* protolysis reaction Al(CH3)2Cl(g) + CH3CH(CH3)OH(g) → Al(CH3CH(CH3)O)(CH3)Cl(g) + CH4(g): ωB97X-D3(BJ) length of the reacting Al–C bond in the first reactant 1.94 Å, Mayer bond order of the first reactant's reacting aluminum–carbon bond 1.10, Al partial charge in the first reactant (Hirshfeld scheme) 0.58 e, reacting H-O bond distance in reactant 2 0.96 Å, Mayer bond order of the reacting H-O bond in the second reactant 0.98
* reactant complex of the gas-phase protolysis Al(CH3CH(CH3)O)(CH3)2 + CH3OH → Al(CH3CH(CH3)O)(CH3O)(CH3) + CH4, singlet spin state: ωB97X-D3(BJ) Al-C internuclear distance for the bond broken in going from reactants to products 1.96 Å, Al–C Mayer BO (bond cleaved in the reaction) 1.06, H-O internuclear distance for the bond broken in going from reactants to products 0.98 Å, H–O Mayer BO (bond cleaved in the reaction) 0.90, separation of the aluminum and oxygen atoms between which the reaction forms a bond 1.99 Å, aluminum-oxygen bond order from Mayer analysis for the bond that the reaction forms 0.46
* gas-phase reaction Al(CH3CH(CH3)O)(CH3)2 + SiCl(OSiH3)3 → Al(CH3CH(CH3)O)(CH3)Cl + Si(CH3)(OSiH3)3, second reactant: a molecular model of a chloride; surface modeled: silica: ωB97X-D3(BJ) length of the reacting Al–C bond in the first reactant 1.95 Å, Mayer bond order of the first reactant's reacting aluminum–carbon bond 1.08, Al partial charge in the first reactant (Hirshfeld scheme) 0.61 e, reacting Si-Cl bond distance in reactant 2 2.06 Å, Mayer bond order of the reacting Si-Cl bond in the second reactant 1.12, Hirshfeld atomic charge of Si at the reaction center in reactant 2 0.57 e
* the transition state of the gas-phase ligand exchange SiH2(CH3)(N(CH3)2) + AlH3 → SiH3N(CH3)2 + AlH2(CH3), singlet path: ωB97X-D3(BJ) length of the forming Al–C bond 2.06 Å, Mayer bond order of the developing aluminum–carbon bond 0.66
* gas-phase ligand exchange NiCp(NO) + AlCl3 → NiCl(NO) + AlCpCl2: ωB97X-D3(BJ) Al–C internuclear separation for the new bond in the second-listed product 2.19 Å, Al–C Mayer bond order in the second product (new bond) 2.18, q(Al) (Hirshfeld, second product) 0.46 e
* intermediate of the gas-phase ligand exchange Ni(CH2CHCH2)Cp + Al(N(CH3)2)3 → Ni(N(CH3)2)Cp + Al(CH2CHCH2)(N(CH3)2)2, spin multiplicity 1, containing both the breaking and the forming bonds: ωB97X-D3(BJ) separation of the aluminum and carbon atoms between which the reaction forms a bond 2.03 Å, aluminum-carbon bond order from Mayer analysis for the bond that the reaction forms 0.99
* the transition state of the gas-phase ligand exchange SnH2(CH3)2 + AlH3 → SnH3(CH3) + AlH2(CH3), singlet path: ωB97X-D3(BJ) length of the forming Al–C bond 2.09 Å, Mayer bond order of the developing aluminum–carbon bond 0.67
* gaseous AlMe2(NC4H8), name: dimethyl(pyrrolidino)aluminium: ωB97X-D3(BJ) centre-to-ligand Al–C distance 1.954 Å, Al–N separation 1.776 Å, bond angle ∠(C–Al–C) 125 degrees, C–Al–N valence angle 117 degrees